Formula	Symmetry	Method	Shear modulus [GPa]	Young's modulus [GPa]
Cu1 Fe2 O12 V3	P-1	r2SCAN+U	40	106
As1 Sb3 Te6	Cm	r2SCAN+D4	18	45
Al4 Co1	Cmmm	r²SCAN	75	185
NdGeF	Cmcm	r²SCAN	54	136